DFT results

Compound, Space group, System, Theory, Density of states within about 0.2 eV of the Fermi level [states/eV per atom], Spin polarisation near the Fermi level [%], Largest spin moment on one atom [μB]
(110)-oriented Ni surface, "Fm-3m, #225", 4.9 Å thick layer, r²SCAN, 1.002, -66.71, 0.879